compound, system, method, remark, result
(2×2) phase of fcc-site O on Ir(111) at 1/4 ML coverage, "Cl atom (in a molecule with no bond to the surface; bonded to 2 F) of intact adsorbed ClF3, surface coverage 0.98 nm⁻²", PBEsol ΔSCF on r2SCAN+rVV10 geometries, "not checked against measurements; partly dissociated, with a bond stretched by over 18%; at best metastable, as a reacted form is lower; a charge-transfer final state, so the main line may lie higher", "ΔBE(Cl 2p3/2) vs. Cl bonded to 3 F in gas-phase ClF₃, after adding the work function Φ of the adsorbate-free surface -5.78 eV"
bare W(110), "Cl atom (in Cl3Mo; bonded to Mo, and to 2 W of the surface) of the adsorbed product of the step MoCl4* → MoCl3* + Cl* (earlier: MoCl5 dissociates at its bond to Cl), coverage 0.88 per nm²", RPBE ΔSCF on r2SCAN+rVV10 geometries, not checked against measurements; the product may have lower forms, ΔBE(Cl 2p3/2) vs. Cl bonded to H in HCl(g) (adsorbate-free surface work function Φ added) -3.82 eV
"bare, unpassivated (0001) surface of the α polymorph of Al₂O₃", "Cl atom (bonded to Al of the surface) of reacted GeCl4 (split into Cl3Ge (on Al and O) and Cl (on Al)), surface coverage 0.73 nm⁻²", r2SCAN ΔSCF on r2SCAN+rVV10 geometries, not checked against measurements; other products may be lower, "Cl 2p3/2 core-level shift (CLS) from the line of Cl bound to Ge in gas-phase GeCl₄ -3.66 eV; initial-state contribution to the chlorine 2p3/2 chemical shift from chlorine bonded to germanium in GeCl₄ vapour -3.16 eV; electronic relaxation part of the chlorine 2p3/2 XPS shift, referenced to Cl attached to Ge in GeCl₄ vapour -0.50 eV"
"ZnO(0001) (wurtzite, hydroxylated, 5.6 bridging OH/nm²)", "Cl atom (in Cl3Hf; bonded to Hf) of the adsorbed product of the step O-H* + HfCl4 → O-HfCl3* + HCl, surface coverage 0.92 nm⁻²", HSE06 ΔSCF on r2SCAN+rVV10 geometries, not checked against measurements; the slab has an unscreened polarization field; the product may have lower forms, Cl 2p3/2 core-level shift (CLS) from the line of Cl bound to Hf in gas-phase HfCl₄ -4.33 eV